Computed values

We ran PBEsol on HSE06 geometries on C on the Si site complexed with O incorporated on the C sublattice (C$_\text{Si}$–O$_\text{C}$) in 4H-SiC (4H polytype, charge +1, spin 1/2, on the hexagonal site of C and the quasi-cubic site of Si, about Cs symmetry, nucleus: Si with 4 C at 1.88 to 1.93 Å, 3.04 Å from the atom with the most spin, mean of 2 alike) (remark: the isotropic part lacks core polarization) and found that its isotropic ²⁹Si hyperfine coupling a is -26.8 MHz and its axial ²⁹Si hyperfine coupling b (A∥ = a + 2b) is -2.01 MHz.